[PBE0] monoclinic Rb3LaF6 in P21/c, No. 14 (remark: the crystal is unstable): energy for water vapour to drive off HF = 0.91 eV per HF